When BaSrZr<sub>2</sub>O<sub>6</sub> (Amm2) is calculated with mBJ (remark: doubtful: the result may have an error that comes from the set-up or the analysis), the directionally averaged hole effective mass (harmonic mean) is 1.585 m_0. When HAlSeO<sub>5</sub> (C2/c) (on the lattice of HAlSO5) is calculated with GGA-PBEsol (remark: doubtful), the directionally averaged hole effective mass (harmonic mean) is 2.830 m_0.